Computed values

At the r2SCAN level, ScTi<sub>2</sub>AlC (P4/mmm, tetragonal) shows an avg. Bader vol. (Sc) of 10.8 Å³, an avg. Bader vol. (Ti) of 12.0 Å³, an avg. Bader vol. (Al) of 28.2 Å³ and an avg. Bader vol. (C) of 15.0 Å³.
At the r2SCAN level, CeMgPN (R-3m) shows an effective hole mass parallel to the ab plane of 2.1 m0 and a hole effective mass along [001] of 1.9 m0.
According to r2SCAN, Nb<sub>3</sub>Ru<sub>4</sub>Zn (P4/mmm, tetragonal) has an imaginary part of the interband dielectric function at 0.5 eV of 46, an imaginary part of the interband dielectric function at 0.75 eV of 41, an imaginary part of the interband dielectric function at 1 eV of 28, an imaginary part of the interband dielectric function at 1.25 eV of 30, an imaginary part of the interband dielectric function at 1.5 eV of 37 and an imaginary part of the interband dielectric function at 2 eV of 34.
At the r2SCAN level, BaSrAuO<sub>3</sub> (C2/m, monoclinic) shows an Au–O nearest-neighbor distance of 2.07 Å, a Sr–O nearest-neighbor distance of 2.47 Å and a Ba–O nearest-neighbor distance of 2.55 Å.
According to r2SCAN, SrCoIO<sub>6</sub> (P312, trigonal) has an E_above_hull of 0.0 meV per atom, a cohesive energy per atom of 4.17 eV atom⁻¹, a ρ<sub>calc</sub> of 5.17 g/cc and a spin-orbit-corrected formation energy per atom of -1.399 eV atom⁻¹.
According to r2SCAN, NbPdPt (Pmmm, orthorhombic) has an unscreened Drude plasma energy of 6.06 eV, a minimum unscreened plasma energy over polarizations of 3.94 eV, a lowest plasmon energy of 11.62 eV, an absorptance averaged over the solar spectrum in the opaque limit of 40 %, a daylight transmission at 10 nm thickness of 19 % and a spectral width of the indefinite-permittivity range of 0.00 eV.
According to r2SCAN, PtAu<sub>2</sub>Sn<sub>2</sub>Ge<sub>2</sub> (C2/m, monoclinic) has a reflectance at 450 nm of 62 %, a reflectance at 550 nm of 65 %, a reflectance at 633 nm of 69 % and a reflectance at 650 nm of 69 %.
At the r2SCAN level, Fe<sub>4</sub>NiPt<sub>3</sub> (C2/m, monoclinic) shows an elastic modulus c<sub>11</sub> of 330 GPa, an elastic modulus c<sub>12</sub> of 169 GPa, an elastic modulus c<sub>13</sub> of 142 GPa, an elastic modulus c<sub>22</sub> of 266 GPa, an elastic modulus c<sub>23</sub> of 189 GPa and an elastic modulus c<sub>33</sub> of 301 GPa.
According to r2SCAN shifted to the HSE06 gap, Na<sub>4</sub>ZnTeO<sub>6</sub> (C2, monoclinic) has a refractive index n (λ → ∞) of 1.74, an electronic contribution to the dielectric constant of 3.04, a real part of the complex refractive index at 589 nm of 1.77, a birefringence Δn at long wavelengths of 0.034, a birefringence (λ = 589 nm) of 0.037 and an Abbe number (ν<sub>d</sub>) of 40.
According to r2SCAN, Cs3Pb2F9 (P-3m1) has a Pb–F nearest-neighbor distance of 2.14 Å and a Cs–F nearest-neighbor distance of 3.20 Å.
According to r2SCAN, RbLiCuF<sub>6</sub> (Imma, orthorhombic) has an E<sub>form</sub> of -2.14 eV atom⁻¹.
According to r2SCAN, Ti6Co5Rh (Immm) has an E<sub>form</sub> of -0.47 eV atom⁻¹.
At the r2SCAN+rVV10 level, monoclinic RbMo2O2F9 (P2/c, #13) shows an avg. Bader vol. (Rb) of 23.9 Å³, an avg. Bader vol. (Mo) of 8.4 Å³, an avg. Bader vol. (O) of 16.0 Å³ and an avg. Bader vol. (F) of 14.2 Å³.
According to r2SCAN+rVV10, Ba<sub>2</sub>UCu<sub>2</sub>As<sub>4</sub> (C2/m, monoclinic) has a cell volume per atom of 24.7 Å³/atom.
According to r2SCAN, HfMoP (P-62m, hexagonal) (remark: metallic, and in good metals electrons carry most of the heat) has a κ<sub>e</sub> (Wiedemann–Franz, 300 K) of 17 W/(m K), a K/μ of 1.68, a longitudinal acoustic velocity of 5.98 km s⁻¹, a transverse sound velocity of 3.44 km s⁻¹, an average speed of sound of 3.82 km s⁻¹, a Θ<sub>D</sub> of 455 K and a theoretical minimum κ<sub>L</sub> of 1.1 W/(m K).
At the r2SCAN+rVV10 shifted to the HSE06 gap level, Eu2H2IBr (P4mm) shows a n<sub>o</sub>(589 nm) of 2.28 and a RI at 589 nm (along c) of 2.24.
According to r2SCAN+rVV10, Ta<sub>3</sub>SeIBr<sub>6</sub> (P3m1, trigonal) has an electric field gradient (EFG) V<sub>zz</sub> at tantalum nuclei of -22.7 ×10²¹ V/m², an asymmetry parameter η of the Ta EFG tensor of 0.09, a Ta quadrupolar coupling constant C<sub>Q</sub> (absolute value) of 1737 MHz, a highest nuclear quadrupole resonance frequency of tantalum of 372 MHz, an electric field gradient (EFG) V<sub>zz</sub> at selenium nuclei of -0.36 ×10²¹ V/m² and an asymmetry parameter η of the Se EFG tensor of 0.00.
At the r2SCAN+rVV10 level, CaCuVTe<sub>3</sub> (P2<sub>1</sub>/m, monoclinic) shows an electric field gradient (EFG) V<sub>zz</sub> at calcium nuclei of 1.41 ×10²¹ V/m², an asymmetry parameter η of the Ca EFG tensor of 0.94, a Ca quadrupolar coupling constant C<sub>Q</sub> (absolute value) of 1.39 MHz, a highest nuclear quadrupole resonance frequency of calcium of 0.270 MHz, an electric field gradient (EFG) V<sub>zz</sub> at copper nuclei of 1.21 ×10²¹ V/m² and an asymmetry parameter η of the Cu EFG tensor of 0.29.
At the r2SCAN+U level, CaVSi<sub>2</sub>O<sub>7</sub> (C2, monoclinic) shows a mean V spin magnetic moment including the spin polarization it induces of 1 Bohr magnetons.
According to r2SCAN+rVV10, Hg2ZrS2 (P-3m1) has a S quadrupolar coupling constant C<sub>Q</sub> (absolute value) of 1.67 MHz and a highest nuclear quadrupole resonance frequency of sulfur of 0.834 MHz.
According to r2SCAN, MgGa2Al2 (I4/mmm) has a NN Ga–Ga separation of 2.39 Å, a Ga–Al nearest-neighbor distance of 2.58 Å and a Mg–Ga nearest-neighbor distance of 3.14 Å.
At the r2SCAN level, Ba<sub>8</sub>PtAu<sub>4</sub> (R-3m, rhombohedral) shows a DOS at E<sub>F</sub> of 0.58 per eV per atom.
According to r2SCAN, Au4ZnAl (C2/c) has a real part ε<sub>1</sub> of the complex permittivity for 633 nm light of -18 and an optical dielectric constant (imaginary part, 633 nm) of 21.
According to r2SCAN, MgIr<sub>2</sub>Ga<sub>2</sub> (P4/mbm, tetragonal) has an unscreened Drude plasma energy of 4.96 eV, a lowest plasmon energy of 19.75 eV, a plasmonic FOM (−Re ε/Im ε) at 633 nm of 0.01, an absorptance averaged over the solar spectrum in the opaque limit of 45 %, a daylight transmission at 10 nm thickness of 28 % and a spectral width of the indefinite-permittivity range of 0.00 eV.
According to r2SCAN+SOC, Sr2TaN3 (Cmc21) has an E<sub>g</sub> (r2SCAN+SOC) of 2.66 eV.
According to r2SCAN, La<sub>5</sub>YIn<sub>6</sub> (Immm, orthorhombic) has an avg. Bader vol. (La) of 26.3 Å³, an avg. Bader vol. (Y) of 19.1 Å³ and an avg. Bader vol. (In) of 35.2 Å³.
At the r2SCAN level, BaCa3Au4 (P4/mmm) shows an intraband plasma frequency of 4.97 eV, an rms band velocity at the Fermi level of 6.19 ×10⁵ m/s, a figure of merit ρ<sub>0λ</sub> of 13.0 ×10⁻¹⁶ Ω m², an ω<sub>p</sub>,min of 4.88 eV, a maximum plasma frequency of 5.02 eV and a product of resistivity and electron mean free path along the most favourable axis of 12.8 ×10⁻¹⁶ Ω m².
At the r2SCAN level, Y<sub>2</sub>Au<sub>2</sub>In<sub>3</sub> (C2/m, monoclinic) shows a N(E<sub>F</sub>) with SOC of 0.40 per eV per atom.
According to r2SCAN+U shifted to the HSE06 gap, RbBiCoF6 (P3) has a refractive index n (λ → ∞) of 1.57, an electronic contribution to the dielectric constant of 2.46, a real part of the complex refractive index at 589 nm of 1.59, a birefringence Δn at long wavelengths of 0.052, a birefringence (λ = 589 nm) of 0.056 and an Abbe number (ν<sub>d</sub>) of 46.
At the r2SCAN level, Sc<sub>3</sub>Pd<sub>2</sub>Ag<sub>3</sub> (P-62m, hexagonal) shows a spectral width of the indefinite-permittivity range of 0.00 eV and a mean interband ε″ (800–2500 nm) of 35.
According to r2SCAN, Au4SnSb (F-43m) has a Sb 5s PDOS per atom integrated over occupied states of 1.9, a mean energy of the filled antimony 5s states measured from the Fermi level of -8.86 eV, a Sb 5p PDOS per atom integrated over occupied states of 3.3 and a mean energy of the filled antimony 5p states measured from the Fermi level of -3.17 eV.
At the r2SCAN shifted to the HSE06 gap level, Na<sub>2</sub>Mn<sub>2</sub>OSe<sub>2</sub> (I4/mmm, tetragonal) shows a calculated blueshift of the absorption onset from the bandgap of 0.71 eV, a photon energy hν at the 10 per micron onset of direct absorption of 3.19 eV, a direct absorption coefficient at 589 nm of 0.00 per μm and an ideal solar cell efficiency for a 0.5 μm thick absorber with direct absorption only of 2.4 %.